Calculated properties

bare amorphous Al2O3, surface Al atom (bonded to 4 O, and to Cl of the adsorbate; 1.0 Å below the adsorbate-free surface's top heavy atom) beside reacted TiCl4 (split into Cl3Ti (on Al and O) and Cl (on Al)), coverage 0.90 per nm²
functional: HSE06 ΔSCF on r2SCAN+rVV10 geometries
remark: its lab check passed, but had no case like this; one small patch, and a learned potential made the glass; other products may be lower
Al 2p3/2 binding energy shift relative to the substrate peak: 0.40 eV